Computed values

Compound, Symmetry, Functional, Remark, Result
AuBiIP, "R3m, #160", DFT (PBEsol), -, energy of formation -0.10 eV/atom
zinc-blende hafnium carbide, -, PBE0@PBE, "doubtful: the step to a band edge, which was taken from another method's bands, may not hold here", theoretical smallest direct gap 1.547 eV